Calculated properties

PBE+D3(BJ) run on Cd1 Cl2 in #166, 2D sheet, 3 monolayers finished: cleavage energy = 0.20 J/m2
rev-vdW-DF2 run on Al1 Cu1 Sb4 Te8 in #12, 2D sheet, 2 monolayers finished: cleavage energy = 0.40 J/m2
rev-vdW-DF2 run on WO2F2 in Cmcm, sheet, 1 layer finished: cleavage energy = 0.27 J/m2
PBE+D3(BJ) run on Ag1 Br4 Sb1 in #10, 2D sheet, 3 monolayers finished: cleavage energy = 0.22 J/m2